{"formula": "Mg(ClO4)2·2H2O", "sg": "C2/m", "case": "S on Cl's site", "xc": "the study of a defect (r2SCAN+rVV10, along one configuration coordinate)", "Huang-Rhys factor of the defect": 25.1, "room-temperature spectral width of the acceptor emission [eV]": 0.982}